* potassium nickel(IV) periodate (space group P312): r²SCAN + SOC (remark: The holes are so heavy that they may hop rather than move in bands, which the calculation assumes) undoped conductivity over relaxation time (900 K) 0.00022 ×10¹⁸ per Ω m s
* zinc-blende ZnPo: HSE06 + SOC undoped conductivity over relaxation time (300 K) 0.47 ×10¹⁸ per Ω m s, undoped conductivity over relaxation time (600 K) 1.2 ×10¹⁸ per Ω m s, undoped conductivity over relaxation time (900 K) 2.2 ×10¹⁸ per Ω m s
* FeSi-type GeRu: r²SCAN + SOC (remark: The undoped crystal's own electrons and holes change the coefficient by 10 μV/K or more up to 10²⁰ per cm³ at 300 K, up to 10²¹ at 600 K and up to 10²¹ at 900 K, and the second set's often at heavier doping and lower temperature too. Those values, of which some even have their sign reversed, hang on the gap, and on giving electrons and holes the same relaxation time. HSE06 gives these bands a gap of 0.52 eV) undoped conductivity over relaxation time (300 K) 1.4 ×10¹⁸ per Ω m s, undoped conductivity over relaxation time (600 K) 8.8 ×10¹⁸ per Ω m s, undoped conductivity over relaxation time (900 K) 19 ×10¹⁸ per Ω m s
* CdInSbSe (space group R3m): HSE06 + SOC undoped conductivity over relaxation time (300 K) 0.017 ×10¹⁸ per Ω m s, undoped conductivity over relaxation time (600 K) 0.27 ×10¹⁸ per Ω m s, undoped conductivity over relaxation time (900 K) 0.84 ×10¹⁸ per Ω m s
* potassium arsenide (space group P6_3/mmc): HSE06 + SOC undoped conductivity over relaxation time (600 K) 0.021 ×10¹⁸ per Ω m s, undoped conductivity over relaxation time (900 K) 0.32 ×10¹⁸ per Ω m s
* Ag2ZnSiO4 (space group Pc): r²SCAN + SOC (remark: The undoped crystal's own electrons and holes change the coefficient by 10 μV/K or more up to 10¹⁹ per cm³ at 900 K, and the second set's often at heavier doping and lower temperature too. Those values, of which some even have their sign reversed, hang on the gap, and on giving electrons and holes the same relaxation time. r2SCAN usually makes a gap too narrow. HSE06 gives these bands a gap of 2.18 eV; The holes are so heavy that they may hop rather than move in bands, which the calculation assumes) undoped conductivity over relaxation time (600 K) 0.0010 ×10¹⁸ per Ω m s, undoped conductivity over relaxation time (900 K) 0.043 ×10¹⁸ per Ω m s
* LaOPZn (space group P4/nmm): HSE06 + SOC undoped conductivity over relaxation time (900 K) 0.0012 ×10¹⁸ per Ω m s
* chalcopyrite-ordered AsGa2Sb: HSE06 + SOC undoped conductivity over relaxation time (a, 600 K) 0.00020 ×10¹⁸ per Ω m s, undoped conductivity over relaxation time (a, 900 K) 0.010 ×10¹⁸ per Ω m s, undoped conductivity over relaxation time (c, 600 K) 0.00021 ×10¹⁸ per Ω m s, undoped conductivity over relaxation time (c, 900 K) 0.010 ×10¹⁸ per Ω m s
* monoclinic barium bismuthate (space group C2/m): HSE06 + SOC undoped conductivity over relaxation time (600 K) 0.038 ×10¹⁸ per Ω m s, undoped conductivity over relaxation time (900 K) 0.45 ×10¹⁸ per Ω m s
* Se3SnSr2 (space group Immm): r²SCAN + SOC undoped conductivity over relaxation time (900 K) 0.0034 ×10¹⁸ per Ω m s
* Ag4Sb2Sr (space group R-3m): r²SCAN + SOC (remark: The undoped crystal's own electrons and holes change the coefficient by 10 μV/K or more up to 10²¹ per cm³ at 300 K, up to 10²¹ at 600 K and up to 10²¹ at 900 K, and the second set's often at heavier doping and lower temperature too. Those values, of which some even have their sign reversed, hang on the overlap, and on giving electrons and holes the same relaxation time. r2SCAN can close a real gap. HSE06 gives these bands no gap) undoped conductivity over relaxation time (a, 300 K) 95 ×10¹⁸ per Ω m s, undoped conductivity over relaxation time (a, 600 K) 97 ×10¹⁸ per Ω m s, undoped conductivity over relaxation time (a, 900 K) 99 ×10¹⁸ per Ω m s, undoped conductivity over relaxation time (c, 300 K) 85 ×10¹⁸ per Ω m s, undoped conductivity over relaxation time (c, 600 K) 86 ×10¹⁸ per Ω m s, undoped conductivity over relaxation time (c, 900 K) 88 ×10¹⁸ per Ω m s
* AsCuMg (space group P4/nmm): r²SCAN + SOC (remark: The undoped crystal's own electrons and holes change the coefficient by 10 μV/K or more up to 10¹⁹ per cm³ at 300 K, up to 10²⁰ at 600 K and up to 10²⁰ at 900 K, and the second set's often at heavier doping and lower temperature too. Those values hang on the gap, and on giving electrons and holes the same relaxation time. r2SCAN usually makes a gap too narrow. HSE06 gives these bands a gap of 0.16 eV) undoped conductivity over relaxation time (a, 300 K) 0.54 ×10¹⁸ per Ω m s, undoped conductivity over relaxation time (a, 600 K) 3.6 ×10¹⁸ per Ω m s, undoped conductivity over relaxation time (a, 900 K) 8.7 ×10¹⁸ per Ω m s, undoped conductivity over relaxation time (c, 300 K) 0.37 ×10¹⁸ per Ω m s, undoped conductivity over relaxation time (c, 600 K) 2.4 ×10¹⁸ per Ω m s, undoped conductivity over relaxation time (c, 900 K) 5.7 ×10¹⁸ per Ω m s